Calculated properties

compound	symmetry	functional	HSE06 band gap of the free-standing monolayer [eV]
ordered SiSe$_{0.25}$S$_{0.75}$	P-1	the single-layer tool (HSE06, on r2SCAN+D4's structure)	2.06